Simulation summary

## cubic Nb-Mo compound Nb3Mo13 (space group Pm-3m)
WC results
density of states within about 0.4 eV of the Fermi level: 0.519 states/eV per atom